Calculated properties

| compound | space group | system | method | remark | result |
|---|---|---|---|---|---|
| Ca/Sn co-doped zinc-blende GaN (12.5% Ca and 12.5% Sn, as fractions of cation sites) | - | 0 GPa, Ga₃₆Ca₆Sn₆N₄₈ quasirandom supercell, single configuration | HSE06 on r2SCAN+rVV10 geometries | not checked against measurements | relative energy with respect to the wurtzite phase 19.7 meV per formula unit |
| N vacancy near the interface of Al₀.₂₅Ga₀.₇₅N strained in-plane to the GaN(0001) lattice | - | 6.2 Å into the GaN from interface 2, the N face, (000-1), of GaN against Al0.25Ga0.75N, total charge +2, reaction: H in the N vacancy → the vacancy + H on a nearby anion | HISS | one path at one site in one model; not checked against measurements | E_TS − E_IS 2.67 eV |
| gas-phase dissociative electron attachment e⁻ + Se(NH2)(OtBu) → Se(OtBu) + NH2⁻ | - | - | B2GP-PLYP-D3(BJ)//ωB97X-D3(BJ) | not checked against measurements | thermochemical threshold at 0 K 1.84 eV |
| the aqueous cleavage of the Si-N bond of Si(NH2)2(OH)-NHSiH3 (a cluster model of silicon nitride) by HF | - | 2 further explicit waters, etchant at 1 mol/L, an alternative to the lowest path found, associative path | PBE0-D3(BJ)/SMD//B3LYP-D4 | this method missed its lab check; ωB97M-V's Si-N barriers are far below those from measured etch rates | overall free-energy barrier ΔG‡ (25 °C, largest climb from the reactants or any earlier minimum) 70.3 kJ mol⁻¹ |
| alpha-quartz O₂Si | P3₂21, no. 154 | fluorine–tin complex (FO–SnSi), total magnetization (μB): 0 for q = +1, 1 for q = 0, metastable minimum for q = +1 | r2SCAN | it has rearranged away from the named sites; such values missed their lab check | full width at half maximum of the emission band at 0 K for electron capture at charge +1 0.55 eV; FWHM at 0 K of the luminescence from hole capture by a centre of charge 0 0.55 eV |
| gaseous ReCl4I | - | - | r2SCAN-D4//ωB97X-D3(BJ) | the singlet is spin-contaminated, so the true gap may be twice this; strong spin-orbit coupling is left out | E_S − E_T 33.0 kJ mol⁻¹ |
| gaseous GeMeF3 | - | name: trifluoro(methyl)germane | binary-encounter-Bethe (BEB) theory on G0W0 levels//ωB97X-D3(BJ) | not checked against measurements | Maxwell-averaged electron ionisation rate coefficient ⟨σv⟩ at T_e = 2 eV 2.9e-17 m³/s; Maxwell-averaged electron ionisation rate coefficient ⟨σv⟩ at T_e = 3 eV 4.8e-16 m³/s; Maxwell-averaged electron ionisation rate coefficient ⟨σv⟩ at T_e = 5 eV 5.3e-15 m³/s; Maxwell-averaged electron ionisation rate coefficient ⟨σv⟩ at T_e = 10 eV 4.1e-14 m³/s |
| Co(CH₃CH(CH₃)NCHCNCH(CH₃)CH₃)* → Co* + CH₃CH(CH₃)NCHCNCH(CH₃)CH₃* on Co/Si-terminated CoSi₂(110) | - | - | r2SCAN+rVV10//rev-vdW-DF2 | this method puts whole depositions too far uphill | reaction energy with each species adsorbed separately -0.86 eV |
| O monovacancy near the interface of Al₂O₃-capped, As-terminated GaAs(001) | - | depth 4.7 Å into a-Al₂O₃ above interface 1, the upper GaAs(001) face with As termination, bonded to 2 Al | HSE06 | one site in one model | net spin polarization N↑ − N↓ in charge state 0 0.00 μB; d_min(Al–Al) across the vacancy, q = 0 2.69 Å |
| substitutional As on one Al site 2.9 Å below the Al-terminated NiAl(100) surface | - | - | r2SCAN+rVV10 on rescaled rev-vdW-DF2 geometries | the same calculation in rev-vdW-DF2 missed its lab check on pure metals; the clean slab may be magnetic | ΔE_sub (As from AsH₃(g) − 3/2 H₂(g), Al to Al(s)) 1.29 eV |
| the reaction Ni(CH3CH(CH2)CH3)Cl* → NiCl* + CH3CH(CH2)CH3* on Al-terminated Ni2Al3(10-11) | - | - | harmonic transition-state theory on rev-vdW-DF2 | this method missed its lab check on barriers | decadic logarithm of the forward rate coefficient in s⁻¹ at 200 °C 10.2; decadic logarithm of the forward rate coefficient in s⁻¹ at 300 °C 10.7; decadic logarithm of the forward rate coefficient in s⁻¹ at 400 °C 11.0; log10 of the site-normalized backward rate constant in s⁻¹ at unit coverages, 300 °C 7.9 |
| H-terminated Si(110) (one H per surface Si) after addition of 4.8 HCl per nm² | - | recoil ejection of SiHCl2 from the surface, SiHCl₂ recoiling as a unit along the outward normal, bound to the surface by 1 Si–Si bond, its Si initially 1.91 Å below the uppermost atom, 1.25 nm² supercell at 0 K | r2SCAN | this method missed its lab check on differences between elements' cohesive energies | unrelaxed binding energy of SiHCl₂ (cost of removal as a neutral unit, all atoms fixed) 2.88 eV |
| Al₂Cu | I4/mcm, no. 140 | freestanding 1.12-nm-thick (101)-oriented thin film, 18 atomic layers thick, terminated on each side by Al 0.34 Å above the next Cu plane before relaxation, ordered top-side O adsorption at 4.3×10¹⁴ atoms/cm² | r2SCAN | not checked against measurements; for the clean film: partly reconstructed from the ideal cut | adsorption energy per O atom relative to ½ O₂ (negative = bound, no ZPE) -3.72 eV |
| HfO₄Si | I4₁/amd, no. 141 | carbon replacing hafnium (CHf) | HSE06 | - | shortest C–O bond length, q = +4 1.27 Å; Δr(C) from the lattice site, q = +4 1.49 Å; shortest C–O bond length, q = +2 1.27 Å; Δr(C) from the lattice site, q = +2 1.46 Å; shortest C–O bond length, q = +1 1.27 Å; Δr(C) from the lattice site, q = +1 1.46 Å |
| a-InGaZnO (In:Ga:Zn = 1:1:2) | - | H atom (of a hydroxyl; nearest O at 0.987 and 1.99 Å; its O has Zn at 2.01 Å (which has 4 O), Zn at 2.02 Å (4 O), Zn at 2.03 Å (3 O)) at interstitial H (charge -1; as a hydroxyl; nearest metals Zn at 2.4 Å, Zn at 2.4 Å, Zn at 2.5 Å, Zn at 2.8 Å and In at 2.9 Å) | HSE06 on r2SCAN geometries | such values missed their lab check, which had only other elements; a learned potential made the glass; it may ionize in a larger cell; metals trap two of the electrons, and in HSE06 such forms are almost never as stable as charge +1; includes a lasting rearrangement of the glass | quadrupolar coupling C_Q(²H) 0.234 MHz; EFG asymmetry parameter η 0.03 |
| Zn-Te hydrolysis TS in water, Zn(OH)(H₂O)₂-TeH cluster model of ZnTe | - | 3 further explicit waters, in pure water, hydrolysis; at this point: Zn-Te breaks | B3LYP-D4/C-PCM | the vibrations don't confirm a saddle | Zn–Te(leaving group) distance 3.599 Å; magnitude of the imaginary vibrational frequency 28 cm⁻¹ |
| the reaction Si2Cl6* → 2 SiCl3* on Co/Si-terminated CoSi(100) precovered with 2.6 Me-amd per nm² | - | 1.56 nm² cell, Me-amd: N,N'-dimethylacetamidinate | optB88-vdW//rev-vdW-DF2 | the same calculation in rev-vdW-DF2 missed its lab check on clean surfaces' barriers; the barrier may be too high, as the path starts above the reactants' lowest state; the barrier may be too low, as DFT didn't follow the whole path | energy barrier for the surface reaction from the adsorbed initial state 1.28 eV; transition-state energy referenced to the vapor-phase reactant -0.22 eV |
| conversion of [VO(H₂O)₅]²⁺ to dissolved [VO(C₃H₂O₄)(H₂O)₃] in water with uptake of one C₃H₂O₄²⁻ and loss of 2 H₂O | - | ligand, in any protonation state: malonate | ωB97M-V/SMD//B3LYP-D4 with 12 explicit outer waters | this method missed its lab check; the method's mean absolute error on like measurements is 2.5 log units; a structure keeps a stray imaginary mode | common logarithm of the equilibrium binding constant at 25 °C 10.0; standard molar Gibbs energy of reaction at 25 °C -57.2 kJ mol⁻¹ |
| wurtzite InN | P63mc | interstitial O, charge +1, 1 unpaired electron, no free-carrier scattering, averaged over directions | HSE06 (partly with r2SCAN force constants) + T-matrix and Boltzmann transport | the same calculation in r2SCAN missed its lab check on dopants that give free carriers; the defect's scattering is probably a little low; leaves out scattering by the defect's spin or reorientation; from a small supercell, whose images affect the defect strongly; rough, as an atom is too loosely held to be harmonic | lattice thermal conductivity at 300 K for a defect concentration of 1 × 10¹⁷ cm⁻³ 132 W/(m K); phonon thermal conductivity at 300 K and a defect density of 1 × 10¹⁸ cm⁻³ 130 W/(m K); lattice thermal conductivity at 300 K for a defect concentration of 1 × 10¹⁹ cm⁻³ 115 W/(m K); κ_L at 300 K with 1 × 10²⁰ defects/cm³ 65.6 W/(m K); lattice thermal conductivity at 300 K for a defect concentration of 1 × 10²¹ cm⁻³ 24.8 W/(m K) |
| bare Cu(111) | - | one impact of a neutral 50 eV Ar atom, incident at 75° from the normal, on a line that passes 1.68 Å from Cu at the top and 0.98 Å from Cu at the top, slab at 0 K, depths below the host's highest atom, negative above it | r2SCAN molecular dynamics | one trajectory, not a mean | total kinetic energy of the slab atoms after 25.9 fs 0.00 eV; total kinetic energy of the slab atoms after 30.1 fs 0.00 eV; total kinetic energy of the slab atoms after 59.7 fs 0.14 eV; total kinetic energy of the slab atoms after 74.4 fs 0.82 eV; total kinetic energy of the slab atoms after 85.8 fs 1.46 eV; total kinetic energy of the slab atoms after 115.9 fs 0.62 eV |
| low-density a-InGaZnO₄ (ρ = 5.53 g/cm³) | - | O atom (bonded to 2 In and 1 Ga; 3.53 Å from the defect) at an O vacancy holding one H (charge -1; as H on metal; the missing O was bonded to 3 In and 1 Zn; nearest metals Zn at 2.1 Å, In at 2.3 Å, In at 2.5 Å, In at 2.5 Å and In at 2.8 Å) | LAK on r2SCAN geometries | such values missed their lab check; a learned potential made the glass; it may ionize in a larger cell; metals trap two of the electrons, and in HSE06 such forms are almost never as stable as charge +1 | ¹⁷O quadrupole coupling C_Q (eQV_zz/h) 4.44 MHz |
| fluorine substituting for oxygen in amorphous Ga₂O₃ | - | at the oxygen site whose three bonds to gallium measured 1.85, 1.85 and 1.96 Å before defect formation | HSE06 (relaxed in HSE06) | a learned potential made the glass; not checked against measurements; one site in one model | Fermi level, counted upwards from the conduction band minimum, at which the ion takes two electrons and parts into a neutral O vacancy and a distant ion (charge +1) -0.04 eV |
| the reactant complex of the gas-phase protolysis Ti(NH2)Br3 + NH3 → Ti(NH2)2Br2 + HBr | - | singlet | ωB97X-D3(BJ) | - | H–Br distance (bond formed in the reaction) 3.06 Å; H–Br Mayer BO (bond made in the reaction) 0.00 |
| a-InGaZnO (In:Ga:Zn = 10:1:1) | - | O atom (bonded to 3 In and 1 Zn at 2.01 to 2.20 Å), no defects, quench #6 | HSE06 on r2SCAN geometries | such values missed their lab check; a learned potential made the glass | ¹⁷O quadrupole coupling C_Q (eQV_zz/h) 5.15 MHz |
| otherwise H-covered GaN(0001)-2×2 with N adatoms | - | reaction OH* + H* → H2O(g) (recombinative desorption) at an adatom and the nearest rest atom (N-H and Ga-OH), 1.05 nm² cell | RPBE//r2SCAN+rVV10 | r2SCAN+rVV10 missed its lab check on barriers; the saddle may be that of another motion | activation energy 2.44 eV |
| NbSi₂ | P6₂22, no. 180 | P on Si's site near Si on Nb's site | PBEsol | not checked against measurements | formation energy relative to that of off-center P on Nb's site -0.12 eV |
| protolysis SnCl₂ + HN(CH₃)₂ → Sn(N(CH₃)₂)Cl + HCl (gas phase) | - | - | ωB97X-D3(BJ) | - | ΔS_r(T = 298 K, P = 1 bar) -24.9 J/(mol K); change in zero-point energy on reaction -12.3 kJ mol⁻¹ |
| P diffusion along the Σ5 (310)[001] symmetric tilt grain boundary in fcc Ir | - | - | RPBE | the same calculation in r2SCAN missed its lab check | E_a along [001], with any defect formation energy included 1.49 eV; E_a along [1-30], with any defect formation energy included 1.52 eV; change in diffusion activation energy from bulk to boundary (direction of lowest activation energy) -0.56 eV; activation energy in the easiest direction minus the bulk value, plus the segregation energy -2.71 eV |
| Al₂Pt | Fm-3m, no. 225 | silver diffusion by exchange with a vacancy, substitutional on the Al site, paired with V_Al | optB86b-vdW on r2SCAN geometries | the same calculation in r2SCAN missed its lab check | diffusion activation energy at constant vacancy concentration 0.86 eV |
| reaction CH₃C(O)OOH + GeF₂(OH)(GeH₃) → CH₃COOH + GeF₂(OH)(OGeH₃) in aqueous solution | - | solutes in molecular (undissociated) form, 1 M in pure water, implicit solvation only | ωB97M-V/SMD//B3LYP-D4 | checked against only a few measurements | Gibbs free energy change for the reaction at 25 °C -342.1 kJ mol⁻¹; Δ_rE (electronic) -351.3 kJ mol⁻¹ |
| Ga-Zn-O in the amorphous phase (Ga:Zn at. ratio 2:1) | - | O atom (bonded to 3 Ga at 1.84 to 1.97 Å), no defects, quench #4 | r2SCAN | such values missed their lab check; a learned potential made the glass | ¹⁷O quadrupole coupling C_Q (eQV_zz/h) 4.64 MHz; EFG asymmetry parameter η 0.82 |
| α-Al₂O₃ | R-3c, no. 167 | interstitial ruthenium (Ruᵢ), charge 0, spin 1, about S6 symmetry, nucleus: Al with 6 O at 1.85 to 2.01 Å, 2.81 Å from the atom with the most spin, mean of 6 alike | DD-PBE0 on HSE06 geometries | the ground state is unsure | ²⁷Al nuclear quadrupole coupling constant (NQCC) -1.96 MHz; site spin magnetisation (Voronoi-cell integration) -0.003 electrons |